{"formula": "MoAl", "sg": "Pmma", "xc": "RPA@r2SCAN", "remark": "doubtful: it includes the strain energy of another functional's geometry", "formation enthalpy [eV per atom]": -0.11}
{"formula": "In3GaP2Sb2", "sg": "Cm", "xc": "HSE06", "formation enthalpy [eV per atom]": -0.24}
{"formula": "TiAlNb2O8", "sg": "C222", "xc": "TM", "formation enthalpy [eV per atom]": -2.83}
{"formula": "magnesium metastannate", "sg": "Imma", "xc": "PBEsol", "formation enthalpy [eV per atom]": -2.04}
{"formula": "Ca2MgSe3", "sg": "P-3m1", "xc": "PBEsol+D3(BJ)", "formation enthalpy [eV per atom]": -1.94}
{"formula": "Bi2SSe2", "sg": "Pnnm", "xc": "r2SCAN", "formation enthalpy [eV per atom]": -0.36}
{"formula": "AgIn4", "sg": "C2/m", "xc": "r2SCAN", "formation enthalpy [eV per atom]": 0.02}
{"formula": "YSbO4", "sg": "Cmmm", "xc": "vdW-DF-cx", "remark": "doubtful: it includes the strain energy of another functional's geometry", "formation enthalpy [eV per atom]": -2.32}
{"formula": "ordered Al2Te0.5S2.5", "sg": "P1", "xc": "r2SCAN+D3(BJ)", "remark": "doubtful: it includes the strain energy of another functional's geometry", "formation enthalpy [eV per atom]": -1.14}
{"formula": "MgAg2SiS4", "sg": "P-42m", "xc": "mBEEF", "formation enthalpy [eV per atom]": -0.74}
{"formula": "SrPbLaTaO6", "sg": "Cm", "xc": "r2SCAN", "formation enthalpy [eV per atom]": -2.94}
{"formula": "LiFe2SiP", "sg": "I4mm", "xc": "r2SCAN", "formation enthalpy [eV per atom]": -0.25}
{"formula": "BaSrCuGa", "sg": "R3m", "xc": "PBEsol", "formation enthalpy [eV per atom]": -0.23}
{"formula": "BaCa2I2Br4", "sg": "C2", "xc": "PBEsol", "formation enthalpy [eV per atom]": -2.11}
{"formula": "AuPd2Al4", "sg": "Cmmm", "xc": "r2SCAN+SOC", "formation enthalpy [eV per atom]": -0.66}
{"formula": "MoNi6In", "sg": "P4/mmm", "xc": "LDA", "formation enthalpy [eV per atom]": -0.13}
{"formula": "Zn2Ge2P3Bi", "sg": "C2", "xc": "r2SCAN+SOC", "formation enthalpy [eV per atom]": -0.11}
{"formula": "ScHf2Zr2", "sg": "C2/m", "xc": "r2SCAN", "formation enthalpy [eV per atom]": 0.07}
{"formula": "Cd2Zn2S3Se", "sg": "Pmm2", "xc": "r2SCAN", "formation enthalpy [eV per atom]": -0.86}
{"formula": "Hf3Ni2IrCu3Al3", "sg": "Imm2", "xc": "r2SCAN", "formation enthalpy [eV per atom]": -0.57}
{"formula": "LaRhAu2", "sg": "I4/mmm", "xc": "mBEEF", "formation enthalpy [eV per atom]": -0.64}
{"formula": "Be2Mg2OTe3", "sg": "P-4m2", "xc": "PBEsol", "formation enthalpy [eV per atom]": -0.64}
{"formula": "Ta2Ni4Al3Ge3", "sg": "I4/mmm", "xc": "MS-B86bl", "formation enthalpy [eV per atom]": -0.34}
{"formula": "Au2In", "sg": "I4/mmm", "xc": "LDA", "formation enthalpy [eV per atom]": -0.16}